Calculated properties

Task: estimate the HSE06 + spin-orbit coupling result for the Cd$_{0.625}$Zn$_{0.375}$Se–Hg$_{0.1875}$Zn$_{0.6875}$Cd$_{0.125}$S$_{0.375}$Se$_{0.625}$ heterointerface on a (001) InP substrate.
Answer: barrier height for electrons going from Cd0.625Zn0.375Se to Hg0.1875Zn0.6875Cd0.125S0.375Se0.625 0.0299 eV, barrier height for holes going from Cd0.625Zn0.375Se to Hg0.1875Zn0.6875Cd0.125S0.375Se0.625 -0.0468 eV, computed band gap E$_{g}$ of Cd0.625Zn0.375Se 1.62 eV and computed band gap E$_{g}$ of Hg$_{0.1875}$Zn$_{0.6875}$Cd$_{0.125}$S$_{0.375}$Se$_{0.625}$ 1.60 eV

Task: estimate the HSE06 + spin-orbit coupling result for the GaN–Al$_{0.75}$In$_{0.25}$N heterointerface on a (10$\bar{1}$0) ZnO substrate.
Answer: barrier height for electrons going from GaN to Al0.75In0.25N 0.132 eV, computed band gap E$_{g}$ of GaN 3.05 eV and computed band gap E$_{g}$ of Al0.75In0.25N 3.47 eV